crystal	space group	method	formation energy [eV atom⁻¹]
Ga6P5N	Cm	GGA-PBEsol	-0.2